[ωB97X-D3(BJ)] gaseous MoBr5⁺, singlet, cation of: molybdenum pentabromide (remark: a ground state's spin is unsure): shortest centre–ligand Mo–Br bond distance = 2.273 Å, maximum centre-to-ligand Mo–Br distance = 2.361 Å, Br-Mo-Br bond angle (min.) = 86 degrees, ∠(Br–Mo–Br)_max = 151 degrees